Calculated properties

Within HSE06 hybrid DFT, a pair made of an As substitutional and a Pt substitutional in c-silicon (charge -1, spin 1, about C3v symmetry, nucleus: Si with 4 Si at 2.36 Å, 7.69 Å from the atom with the most spin, mean of 6 alike) (remark: the ground state is unsure; sensitive to the k-mesh; rough, as it's sensitive to the k-mesh; the isotropic part lacks core polarization) is found to have a ²⁹Si principal hyperfine coupling constant (smallest in magnitude) of -3.43 MHz, a median-magnitude eigenvalue of A(²⁹Si) of -3.52 MHz and a largest-magnitude principal value of the ²⁹Si hyperfine tensor of -5.87 MHz.
Within HSE06 hybrid DFT, a pair made of an O-on-C substitution and a vacant C site in 4H-silicon carbide (4H polytype, charge +1, spin 1/2, on the hexagonal site of C and the quasi-cubic site of C, about Cs symmetry, nucleus: Si with 4 C at 1.88 to 1.93 Å, 3.12 Å from the atom with the most spin, mean of 2 alike) (remark: rough, as it's sensitive to the k-mesh; the isotropic part lacks core polarization) is found to have a ²⁹Si principal hyperfine coupling constant (smallest in magnitude) of -5.45 MHz, a median-magnitude eigenvalue of A(²⁹Si) of -5.52 MHz and a largest-magnitude principal value of the ²⁹Si hyperfine tensor of -8.58 MHz.